Computed values

crystal	symmetry	theory	max. atomic moment [μ_B]	saturation magnetisation μ_0M_s [T]	magnitude of the spin polarisation P at the Fermi energy [%]	FM stabilisation energy against the most favourable competing order [meV per magnetic atom]
CmCo3B2	P6/mmm	r²SCAN	6.65	0.00	0.00	-4